First-principles data

We ran DFT (r2SCAN) on MgPt2 (space group Fd-3m) and found that its mass per unit volume is 13.33 g/cm³, its nearest-neighbor distance averaged over all atoms is 2.785 Å, its lattice parameter a is 7.448 Å and its average nearest-neighbor distance at the 6-coordinate Pt site is 2.633 Å.